Computed values

With DFT (r2SCAN), we obtain for Ga$_3$SbV$_{12}$ (Pmmm) a mean atomic volume of 14.0 Å^3/atom. With r²SCAN+rVV10, we obtain for LaSTeY (R3m) a mean atomic volume of 27.0 Å^3/atom. With r²SCAN+U, we obtain for Cu3TiF8 (C222) a mean atomic volume of 13.8 Å^3/atom. With DFT (r2SCAN), we obtain for CoIr$_2$ (Cmcm) a mean atomic volume of 13.2 Å^3/atom. Calculations on As$_2$Sb$_3$SeY$_6$ (C2/m) with r²SCAN+rVV10 yield a mean atomic volume of 26.8 Å^3/atom. Calculations on Ba$_2$O$_5$Zr$_2$ (P4/mmm) with DFT (r2SCAN) yield a mean atomic volume of 16.3 Å^3/atom. With DFT (r2SCAN), we obtain for Mg$_6$Ni (P$\bar{1}$) a mean atomic volume of 19.6 Å^3/atom. Calculations on Al$_6$Pd (Cmcm) with DFT (r2SCAN) yield a mean atomic volume of 16.1 Å^3/atom. Calculations on CrGeOS (Imm2) with r²SCAN+rVV10 yield a mean atomic volume of 16.9 Å^3/atom. With r²SCAN+rVV10, we obtain for BrHfISe$_2$ (P$\bar{1}$) a mean atomic volume of 29.6 Å^3/atom. Calculations on Sr16Ti8O31 (P-1) with r²SCAN+U yield a mean atomic volume of 13.9 Å^3/atom. Calculations on Sr2RuPdN (P4/mmm) with DFT (r2SCAN) yield a mean atomic volume of 21.4 Å^3/atom.